| crystal | case | method | remark | result |
|---|---|---|---|---|
| amorphous Si3N4 with areal densities of 4.3 × 10¹⁴ NH2/cm² and 4.3 × 10¹⁴ NH/cm² | surface N atom (bonded to H and 2 Si; donating an H bond to N; 1.7 Å below the adsorbate-free surface's top heavy atom) beside reacted CF3COOH (split into C2F3O2 (on Si) and H (on N)), adsorbate coverage of 0.86 per nm² | PBEsol ΔSCF on r2SCAN+rVV10 geometries | its lab check passed, but had no case like this; one small patch, and a learned potential made the glass; the surface is metastable, as it has a lower form; other products may be lower | N 1s binding energy (referenced to the vacuum level of the adsorbate-free surface, calibrated to one measured line) 401.66 eV; N 1s core-level shift with respect to the substrate line 0.50 eV |
| (101) surface of α-cristobalite SiO2 with a single-silanol density of 4.9 nm⁻² | N atom (in C4H12N, which has no bond to the surface; bonded to 2 H and 2 C; donating 2 H bonds to O) of reacted HNEt2 (turned into C4H12N (with H from the slab, with no bond to the surface)), adsorbate coverage of 0.61 per nm² | HSE06 ΔSCF on r2SCAN+rVV10 geometries | its lab check passed, but had no case like this; other products may be lower | N 1s binding energy (referenced to the vacuum level of the adsorbate-free surface, calibrated to one measured line) 406.83 eV |
| bare, unpassivated (110) RuAl | N atom (in C6H15NSi; bonded to 2 C and Si) of reacted SiH3(NiPr2) (split into C6H15NSi (on Al and Ru) and 2 × H (on Ru)), adsorbate coverage of 1.00 per nm² | PBEsol ΔSCF on r2SCAN+rVV10 geometries | its lab check passed, but had no case like this; other products may be lower | N 1s binding energy (referenced to the Fermi level, calibrated to one measured line) 398.40 eV |
| hydroxylated monoclinic ZrO2(-111), with 4.5 bridging OH per nm² | N atom (in C12H33HfN4; bonded to 2 C and Hf; one of 2 alike) of reacted Hf(NEtMe)4 (turned into C12H33HfN4 (with H from the slab, on O and Zr)), coverage 0.75 per nm² | HSE06 ΔSCF on r2SCAN+rVV10 geometries | its lab check passed, but had no case like this; other products may be lower | N 1s binding energy (referenced to the vacuum level of the adsorbate-free surface, calibrated to one measured line) 402.25 eV |
| half-monolayer (2×1) phase of O in triply coordinated sites on Mo(110) | N atom (in C9H17HfN2; bonded to 2 C and Hf, and to Mo of the surface) of reacted HfCp(NMe2)3 (split into C9H17HfN2 (on Mo and O) and C2H6N (on Mo)), adsorbate coverage of 0.89 per nm² | PBEsol ΔSCF on r2SCAN+rVV10 geometries | its lab check passed, but had no case like this; other products may be lower | N 1s binding energy (referenced to the Fermi level, calibrated to one measured line) 398.37 eV |
| gaseous disilazane | N atom (bonded to H and 2 Si), isolated molecule | RPBE ΔSCF on r2SCAN+rVV10 geometries | - | N 1s binding energy (referenced to the vacuum level, calibrated to one measured line) 404.26 eV; N 1s binding energy shift relative to N bonded to 3 H in gas-phase NH3 -1.26 eV |
| GaN(10-10), with one NH2 on each top Ga and one H on each top N | N atom (in C6H6N; bonded to H and C, and to Ga of the surface; accepting an H bond from N, donating an H bond to N) of the adsorbed product of the step NH2* + aniline → NHPh* + NH3, coverage 1.01 per nm² | HSE06 ΔSCF on r2SCAN+rVV10 geometries | its lab check passed, but had no case like this; the product may have lower forms | N 1s binding energy (referenced to the vacuum level of the adsorbate-free surface, calibrated to one measured line) 402.05 eV; N 1s core-level shift with respect to the substrate line 0.86 eV |
| pristine Ru(0001) | N atom (in C8H24N4Ta; bonded to 2 C and Ta, and to Ru of the surface; N-C 1.46 to 1.47 Å, N-Ta 2.08 Å, N-surface Ru 2.25 Å) of reacted Ta(NMe2)5 (split into C8H24N4Ta (on Ru) and C2H6N (on Ru)), adsorbate coverage of 0.99 per nm² | PBEsol ΔSCF on r2SCAN+rVV10 geometries | its lab check passed, but had no case like this; other products may be lower | N 1s binding energy (referenced to the Fermi level, calibrated to one measured line) 399.09 eV |
| monoclinic HfO2(010) between TiN(001) electrodes | N atom (bonded to 4 Ti at 1.95 to 2.12 Å; 2.2 Å from the defect's centre; in the electrode's outer plane) at a Ti vacancy (in the electrode's outer plane) in a stack | r2SCAN ΔSCF | atoms' shifts narrowly missed their lab check; one small model of the interface; the stack has a lower, rebuilt form | N 1s binding energy relative to the Fermi level, calibrated to one measured line 396.01 eV; N 1s XPS chemical shift from the mean line of the electrode interior in the defect-free stack -1.02 eV |
| amorphous InGaZnO4 with 6.9 OH per nm² | N atom (in a molecule with no bond to the surface; bonded to 2 C and Si; accepting an H bond from O) of intact adsorbed SiMe3(NMe2), coverage 0.86 per nm² | r2SCAN ΔSCF on r2SCAN+rVV10 geometries | its lab check passed, but had no case like this; one small patch, and a learned potential made the glass; the surface is metastable, as it has a lower form | N 1s binding energy (referenced to the vacuum level of the adsorbate-free surface, calibrated to one measured line) 403.63 eV |
| Si(100)-(2×1) slab with one NH2 at the same end of every dimer in a row and one H at the opposite end | surface N atom (bonded to H and Si, and to Si of the adsorbate; donating an H bond to N; level with the adsorbate-free surface's top heavy atom) beside the adsorbed product of the step N-H* + SiMe3(NMe2) → N-SiMe3* + HNMe2, adsorbate coverage of 0.85 per nm² | HSE06 ΔSCF on r2SCAN+rVV10 geometries | its lab check passed, but had no case like this; the product may have lower forms | N 1s binding energy (referenced to the vacuum level of the adsorbate-free surface, calibrated to one measured line) 401.48 eV |
| bare TiN(100) | N atom (bonded to 3 C, and to Ti of the surface) of intact adsorbed NEt3, coverage 0.86 per nm² | RPBE ΔSCF on r2SCAN+rVV10 geometries | its lab check passed, but had no case like this; the hole is probably overscreened in this small cell | N 1s binding energy (referenced to the Fermi level, calibrated to one measured line) 400.93 eV; N 1s core-level shift with respect to the substrate line 3.71 eV |
| gaseous tris(dimethylamino)(methyl)silane (SiMe(NMe2)3) | N atom (bonded to 2 C and Si; one of 3 alike), free gas-phase molecule | HSE06 ΔSCF on r2SCAN+rVV10 geometries | - | N 1s binding energy (referenced to the vacuum level, calibrated to one measured line) 403.65 eV; N 1s binding energy shift relative to N bonded to 3 H in gas-phase NH3 -1.87 eV |
| pristine W(110) | N atom (in C8H23N4Zr; bonded to 2 C and Zr, and to W of the surface; one of 2 alike) of reacted Zr(NMe2)4 (split into C8H23N4Zr (on W) and H (on W)), adsorbate coverage of 0.88 per nm² | r2SCAN ΔSCF on r2SCAN+rVV10 geometries | its lab check passed, but had no case like this; other products may be lower | N 1s binding energy (referenced to the Fermi level, calibrated to one measured line) 398.64 eV |
| pristine Ir(111) | N atom (bonded to 2 C and Ta, and to Ir of the surface; one of 3 alike) of intact adsorbed Ta(NMe2)5, adsorbate coverage of 0.98 per nm² | RPBE ΔSCF on r2SCAN+rVV10 geometries | its lab check passed, but had no case like this; partly dissociated, with a bond stretched by over 18% | N 1s binding energy (referenced to the Fermi level, calibrated to one measured line) 398.55 eV |
| hydroxylated (-111) surface of monoclinic HfO2 with 2.3 terminal and 2.3 bridging OH groups per nm² | N atom (bonded to N) of intact adsorbed N2O, adsorbate coverage of 0.76 per nm² | r2SCAN ΔSCF on r2SCAN+rVV10 geometries | its lab check passed, but had no case like this; less sure, as electrons probably drifted into a level that the hole pulls down | N 1s binding energy (referenced to the vacuum level of the adsorbate-free surface, calibrated to one measured line) 407.20 eV |
| AlN(0001) with 0.75 ML NH2 and 0.25 ML NH3 together capping every top Al atom | surface N atom (bonded to 2 H, and to Si of the adsorbate; donating an H bond to N; 3.0 Å above the adsorbate-free surface's top heavy atom) beside reacted SiCl4 (split into Cl3H2NSi (with NH2 from the slab, with no bond to the surface) and Cl (on Al)), adsorbate coverage of 1.00 per nm² | HSE06 ΔSCF on r2SCAN+rVV10 geometries | its lab check passed, but had no case like this; the slab has an unscreened polarization field; the slab's own field lowers the top's lines by roughly 0.55 eV against the substrate's; other products may be lower | N 1s binding energy (referenced to the vacuum level of the adsorbate-free surface, calibrated to one measured line) 403.08 eV; N 1s core-level shift with respect to the substrate line 2.32 eV |
| F-terminated amorphous Al2O3 (7.2 F nm⁻²) | N atom (bonded to 2 C and Si, and to Al of the surface) of intact adsorbed SiH3(NiPr2), adsorbate coverage of 0.90 per nm² | r2SCAN ΔSCF on r2SCAN+rVV10 geometries | its lab check passed, but had no case like this; one small patch, and a learned potential made the glass; the surface is metastable, as it has a lower form; a bond of the surface opens | N 1s binding energy (referenced to the vacuum level of the adsorbate-free surface, calibrated to one measured line) 405.95 eV |
| pristine Cu(111) | N atom (bonded to 2 C and Si, and to Cu of the surface; one of 2 alike) of intact adsorbed SiMe2(NMe2)2, adsorbate coverage of 1.14 per nm² | r2SCAN ΔSCF on r2SCAN+rVV10 geometries | its lab check passed, but had no case like this; the hole is probably overscreened in this small cell | N 1s binding energy (referenced to the Fermi level, calibrated to one measured line) 399.41 eV |
| bare NiAl(110) | N atom (bonded to 2 C and Si, and to Al of the surface; one of 2 alike) of intact adsorbed SiH(NMe2)3, coverage 1.08 per nm² | RPBE ΔSCF on r2SCAN+rVV10 geometries | its lab check passed, but had no case like this; at best metastable, as a reacted form is lower; the hole is probably overscreened in this small cell | N 1s binding energy (referenced to the Fermi level, calibrated to one measured line) 399.89 eV |
| clean NiSi(010) (Pnma setting, b the shortest axis) | N atom (bonded to 2 C and Si, and to Si of the surface) of intact adsorbed SiH(NMe2)3, adsorbate coverage of 0.89 per nm² | PBEsol ΔSCF on r2SCAN+rVV10 geometries | its lab check passed, but had no case like this; the thin slab distorts; the surface is metastable, as it has a lower form; at best metastable, as a reacted form is lower | N 1s binding energy (referenced to the Fermi level, calibrated to one measured line) 399.91 eV |